Compound, Symmetry, Case, Method, Remark, Calculated band gap [eV], experiment
Mg4SeTe3, R3m, -0.8% biaxial strain in the (0001) plane, DFT (PBEsol), -, 1.87, -
monoclinic CaBiSe₃, "C2/m, monoclinic", -, DFT-LDA, -, 1.19, -
Ba2Ag2SeTeF2, P4mm, "+3% biaxial strain in the (100) plane, other dimensions held", PBEsol+D3(BJ), -, 1.20, -
orthorhombic Rb₂Na₂MgZn₃As₄, "Fmm2, orthorhombic", at 4.5 GPa, DFT (PBEsol), -, 0.49, -
trigonal TeAsBr, "P3m1, trigonal", constrained to the TeAsCl lattice, BEEF-vdW, -, 0.96, -
orthorhombic VWS₄, "Amm2, orthorhombic", constrained to the NbWS₄ lattice, HSE06+D3(BJ), doubtful, 0.00, -
hexagonal CaAgAs, "P6₃mc, hexagonal", constrained to the CaAgSb lattice, DFT (PBEsol), doubtful: the gap is so narrow that the bands may be crossed or inverted, 0.10, -
rhombohedral MgRh₅, "R32, rhombohedral", -, r2SCAN meta-GGA, -, 0.00, -
orthorhombic PNO, "I2₁2₁2₁, orthorhombic", -, HSEsol, -, 6.68, -
tetragonal Zr₂PdAu₃, "P4mm, tetragonal", -, HSE06 hybrid DFT, -, 0.00, -
tetragonal InAlSn₂, "P4/mmm, tetragonal", -, WC, -, 0.00, -
monoclinic InGaAs₂, "Cm, monoclinic", -, HISS, -, 1.20, "Ga0.5In0.5As (alloy, F-43m): band gap 0.72 eV (polycrystal, 300 K, direct, n = 5e16 to 2.5e18 cm-3, photoconductivity)"
In5GaP5As, P3m1, +2% biaxial strain in the (11-20) plane, PBEsol0, -, 1.23, -
orthorhombic Li₃RhO₄, "Cmmm, orthorhombic", -, HISS, not the ground state, 2.30, -
V2Al, Cmcm, +3% biaxial strain in the (010) plane, r2SCAN meta-GGA, -, 0.00, -
orthorhombic Mo₇Al, "Cmmm, orthorhombic", -, HSE06 hybrid DFT, -, 0.00, -